DFT results

CsRbCaClI3 (Imm2) | DFT (LDA) | volume per atom 40.6 Å^3/atom
Sn3InO (Pm-3m) | DFT (r2SCAN) | E_f -0.15 eV per atom
MgCaO2 (R-3m), -0.8% biaxial strain in the (0001) plane | r2SCAN+D3(BJ) (remark: without LO-TO splitting) | top zone-centre optical mode 545 cm⁻¹
OsPdBi (F-43m) | DFT-PBEsol | E_f 0.83 eV per atom
In3Ga (Pm-3m), on the lattice of Mg3Ga | DFT-PBEsol (remark: without LO-TO splitting) | top zone-centre optical mode 170 cm⁻¹
Sn7C (Pmm2), +1.5% uniaxial strain along [001] | DFT-PBEsol (remark: without LO-TO splitting) | top zone-centre optical mode 485 cm⁻¹
SbP3O4F4 (P1), on the lattice of SbAs3O4F4 | RS-DDH | calculated minimum direct energy gap 6.144 eV
Pb2Sb2O7 (C2/m) | SOGGA (remark: doubtful) | electron effective mass m* 0.52 m_0
Sc5BN6 (P2/m) | DFT-PBEsol | volume per atom 10.4 Å^3/atom
Cs2TeN2 (R-3m) | MS-PBEl | E_f -0.63 eV per atom
Y3Zn (P4/mmm) | MS2 | volume per atom 27.7 Å^3/atom
RuRhGa2 (Fm-3m) | DFT (r2SCAN) | electronic density of states near the Fermi level (within about 0.2 eV) 0.257 states/eV per atom | direction-averaged Drude plasma frequency 6.256 eV | ρ × λ (directional average) 11.31 10⁻¹⁶ Ω m²
Pb4ZnSe2Te3 (R3m) | HISS | volume per atom 31.2 Å^3/atom
In6P2As3Sb (P-4m2) | DFT (r2SCAN) (remark: doubtful: the gap is so narrow that the bands may be crossed or inverted) | calculated band gap 0.13 eV
NbWSiC3 (P3m1), +0.8% biaxial strain in the (10-10) plane | PET-OMat-S (machine-learned potential) | volume per atom 12.7 Å^3/atom
HfWSi (Fmmm) | DFT-PBEsol | electronic density of states near the Fermi level (within about 0.2 eV) 0.637 states/eV per atom | Hill-averaged shear modulus G_H 118.5 GPa | Hill-averaged Young's modulus 299.2 GPa | direction-averaged Drude plasma frequency 3.797 eV | ρ × λ (directional average) 14.27 10⁻¹⁶ Ω m² | Poisson's ratio from the Hill-averaged bulk and shear moduli 0.262
In4NSb2As (Pm) | DFT (LDA) | electronic density of states near the Fermi level (within about 0.4 eV) 0.150 states/eV per atom
NaAl2S3I (Cm), -2.25% biaxial strain in the (001) plane | DFT (r2SCAN) | volume per atom 25.8 Å^3/atom
ZrVSe4 (C2/m) | DFT (LDA) | net magnetization 0.18 Bohr magnetons per atom
Lu2PdAg (P4/mmm), +1% uniaxial strain along [110] | hybrid DFT (HSE06) (remark: without LO-TO splitting) | top zone-centre optical mode 126 cm⁻¹
InGaSb2 (Pmn21) | DFT (r2SCAN) | volume per atom 31.9 Å^3/atom
chalcopyrite ZnGeAs2, at 2 GPa | DFT-PBEsol | softest optical mode frequency at q = 0 (negative if unstable) 62.85 cm⁻¹
HfNbRuN3 (P312) | DFT (r2SCAN) | electronic density of states near the Fermi level (within about 0.4 eV) 0.524 states/eV per atom
Sc2VMoGa2 (P-4m2) | DFT (r2SCAN) | softest optical mode frequency at q = 0 (negative if unstable) 113.0 cm⁻¹